Computed values

PBE+U gives the (11$\bar{2}$0) facet of O3-sodium cobalt oxide in R$\bar{3}$m (5.8 Å film) a theoretical E$_{g}$ of 0.88 eV.
DFT (LDA) gives a neutral As$_{\mathrm{i}}$ center in trigonal GaAlNAs in P3m1 (36-atom cell, from the pure elements) (remark: doubtful: it includes the strain energy of another functional's geometry) an energy of formation of 0.94 eV.
PBE0 predicts that the (11$\bar{2}$0) facet of rhombohedral Pb$_{5}$SSe$_{2}$Te$_{2}$ in R3m (4.4 Å film) has a valence band maximum below the vacuum level of 5.41 eV.
rSCAN predicts that the (110) facet of zinc-blende magnesium selenide in F$\bar{4}$3m (12.6 Å film) has a valence band maximum below the vacuum level of 6.55 eV.
DFT-r2SCAN gives the (100) facet of tetragonal BaCdSbF in P4/nmm (9.1 Å film) an EA of 2.15 eV.
revPBE predicts that rhombohedral PbSnSeTe in R3m has a theoretical ε(lowest unoccupied) − ε(highest occupied) of 0.120 eV.
DFT-r2SCAN predicts that the (11-20) surface of rhombohedral Sb in R-3m (6.6 Å film) has an EA of 4.44 eV.
PET-MAD-S 1.6 (machine-learned potential) predicts that a neutral N$_{\mathrm{i}}$ center in 2H-niobium(IV) sulfide (24-atom cell, Nb-rich) (remark: doubtful: it includes the strain energy of another functional's geometry) has an energy of formation of 1.58 eV.
DFT-r2SCAN predicts that the (100) facet of monoclinic Mg$_{4}$Zn$_{3}$O$_{7}$ in C2/m (9.5 Å film) has a surface energy γ of 1.43 J m⁻².
DFT-PBE gives the (11$\bar{2}$0) facet of hexagonal SnGe in P6$_{3}$/mmc (4.1 Å film) a theoretical E$_{g}$ of 0.00 eV.
DFT-PBEsol predicts that the (100) facet of orthorhombic HfTiN in Cmmm (7.0 Å film) has a work function Φ of 3.65 eV.
SevenNet-l3i5 (machine-learned potential) gives Sc2ZnGeO6 in R3 an elastic constant C$_{44}$ of 56.91 GPa and a Poisson's ratio (Hill) of 0.259.